{"formula": "Si", "case": "tellurium–oxygen complex (Te_Si–O_i), charge +2, C1 but nearly Cs symmetry, local vibrational mode: the 2nd highest of 2, mostly of atoms other than the defect's O", "xc": "HSE06 at r2SCAN's lattice", "harmonic wavenumber (64-site cell, one k-point) [cm-1]": 649}
{"formula": "(101) surface of α-cristobalite SiO2 with 4.9 Q³ silanols/nm²", "case": "band of the rock of CH3 bonded to N (mixed with the antisymmetric deformation of CH3 bonded to N; the highest in wavenumber of 3 such; 2 modes per cell) at the reacting site after the step O-H* + HfCp(NMe2)3 → O-Hf(C5H5)(NMe2)2* + HNMe2, simulation cell of 1.6 nm²", "xc": "DFT (PBEsol)", "remark": "such values missed their lab check in r2SCAN+rVV10; the product may have lower forms", "harmonic wavenumber (intensity-weighted mean) [cm-1]": 1232}